Simulation summary

Compound, Symmetry, System, Functional, Result
MnFe6Pt, P4/mmm, uniaxial strain ε = -0.5% along [110], GGA-PBEsol, electronic DOS in a window of about ±0.2 eV centered on the Fermi energy 1.091 states/eV per atom; spin polarization around the Fermi energy 17.11 %; highest spin moment of any atom 2.397 μ_B; ΔE vs. the undeformed cell 0.190 meV atom⁻¹; stress along the uniaxial loading direction (positive for tension) -0.785 GPa
BiPb2NbO6, P4/mmm, -, r²SCAN, electronic DOS in a window of about ±0.2 eV centered on the Fermi energy 0.186 states/eV per atom